Simulation summary

r2SCAN run on CaAgIn (space group #189) finished: absorption of a small sphere in water (400 to 700 nm) = 26 μm²/μm³, absorption of a small sphere in water (700 to 1350 nm) = 4.7 μm²/μm³
r2SCAN run on Ni4Rh3Cu (space group #139) finished: permittivity at 633 nm (ε1) = -17, permittivity at 633 nm (ε2) = 27
r2SCAN+rVV10 run on La2BiSe (space group R-3m) finished: permittivity at 633 nm (ε1) = 7.3, permittivity at 633 nm (ε2) = 5.7
r2SCAN run on Pd8AuAs2 (space group #12) finished: mean Bader basin volume (Pd) = 16.3 Å³, mean Bader basin volume (Au) = 18.7 Å³, mean Bader basin volume (As) = 13.4 Å³
r2SCAN run on SrIr3Cu2 (space group #191) finished: unscreened plasma energy of free electrons = 3.39 eV, least unscreened plasma energy over polarisations = 2.17 eV, lowest plasmon = 13.55 eV, plasmonic quality −ε1/ε2 at 633 nm = 0.36, sunlight absorbed by an opaque piece = 33 %, daylight through a 10 nm film = 18 %
r2SCAN+U+rVV10 run on RbMnInCl4 (space group P21/m) finished: electron density of states mass = 2.1 m_e, effective density of conduction states at 300 K = 7.6e+19 per cm³, distance to the next conduction band of its spin = 0.56 eV, hole mass = 2.3 m_e, hole density of states mass = 3.8 m_e, effective density of valence states at 300 K = 1.9e+20 per cm³
r2SCAN+U run on Ga2NpCl6 (space group #136) finished: energy above hull = 210 meV/atom, density = 3.34 g/cm³
r2SCAN+rVV10 shifted to the HSE06 gap run on C10H2Cl4F3NO2 (space group #2) finished: refractive index at long wavelengths = 1.81, electronic permittivity = 3.28, refractive index at 589 nm = 1.88, birefringence at long wavelengths = 0.483, birefringence at 589 nm = 0.558, Abbe number = 14
r2SCAN + SOC run on C3H10N10O (space group #2) finished: r2SCAN gap with the coupling = 2.68 eV
r2SCAN run on Ba2SrCaAu (space group #123) finished: volume = 51.3 Å³ per atom
r2SCAN+rVV10 run on C6H22CuN4O8 (space group #2) finished: magnetisation = 0.038 T
r2SCAN run on Y2GeP (space group #63) finished: interband ε2 (3 eV) = 13, interband ε2 (5 eV) = 8.1